Simulation summary

| crystal | space group | system | theory | remark | result |
|---|---|---|---|---|---|
| In$_3$Ti$_2$ | No. 83 | (100) surface plane, film 10.1 angstroms in thickness | PET-OMat-S (machine-learned potential) | - | surface energy 1.04 J/m^2 |
| Ni$_2$TaTe$_3$ | No. 11 | atomically thin sheet, 1 layer thick | HISS | - | work function 4.95 eV |
| AgAlBaGe$_2$ | No. 119 | neutral Al-on-Ag antisite defect (AlAg), 25-atom supercell | HISS | - | density of states N(E) averaged over approximately E$_F$ ± 0.4 eV 0.283 states/eV per atom |
| Al$_2$AsGa$_2$PSb$_2$ | No. 25 | - | GAM | - | shear modulus (VRH average) 36.32 GPa; Young's modulus (Voigt–Reuss–Hill average) 88.37 GPa; max. Γ phonon freq. (computed cell) 370.4 cm-1; energy relative to the composition-weighted average of Ga$_2$Al$_2$PAs$_3$ and Ga$_2$Al$_2$PSb$_3$ in their Pmm2 forms 28.18 meV atom⁻¹; VRH Poisson's ratio 0.217; Vickers hardness H$_V$ from an empirical formula 5.484 GPa |
| Hf$_3$Ir$_6$Sc$_2$Y | No. 71 | - | HSE12s | - | V/N 17.4 Å³ per atom |
| AsHfRh | - | (10$\bar{1}$0)-cut slab, approximately 11 Å thick, indexed in the ordered unit cell, with Cr on the outermost Hf sites | PBEsol | - | density of states N(E) averaged over approximately E$_F$ ± 0.2 eV 0.662 states/eV per atom; DOS spin polarization near E$_F$ -1.90 %; maximum local spin moment 3.187 μ_B |
| HfTi2C2 | R-3m | - | SOGGA | - | density of states N(E) averaged over approximately E$_F$ ± 0.2 eV 0.556 states/eV per atom |
| Cs2Al2P2S | C2/m | - | HSE06 | - | V/N 28.1 Å³ per atom |
| Ga$_3$Mg$_3$Pd$_2$Rh | No. 189 | Sn at the Mg position (SnMg), 1 out of 9 | LDA | - | density of states N(E) averaged over approximately E$_F$ ± 0.4 eV 0.388 states/eV per atom |
| Ni2AlO4 | I41/amd | Si substituting for Al, 1 in 4 | mBEEF | doubtful: it includes the strain energy of another functional's geometry | substitutional energy -0.51 eV |
| Au$_2$IrZn$_5$ | No. 12 | neutral Au vacancy (VAu), 32-atom supercell | PBEsol | - | density of states N(E) averaged over approximately E$_F$ ± 0.4 eV 0.300 states/eV per atom |
| Mo$_2$PtTi$_3$ | No. 65 | - | PBEsol | - | density of states N(E) averaged over approximately E$_F$ ± 0.4 eV 0.822 states/eV per atom; shear modulus (VRH average) 69.32 GPa; Young's modulus (Voigt–Reuss–Hill average) 186.4 GPa; VRH Poisson's ratio 0.344; aggregate compressional wave velocity V$_P$ 5.489 km s⁻¹; isotropic aggregate V$_S$ 2.674 km s⁻¹ |